optB86b-vdW on r2SCAN geometries predicts that vacancy-mediated titanium diffusion in trigonal V2N (space group P-31m) (on V's site, paired with a vacancy of V) (remark: the same calculation in r2SCAN missed its lab check; a lower path may be missing) has an activation energy of diffusion at a fixed vacancy concentration of 2.53 eV. RPBE on r2SCAN geometries predicts that vacancy-mediated aluminum diffusion in cubic HfC (space group Fm-3m) (on C's site, paired with a vacancy of C) (remark: the same calculation in r2SCAN missed its lab check) has an activation energy of diffusion at a fixed vacancy concentration of 2.63 eV.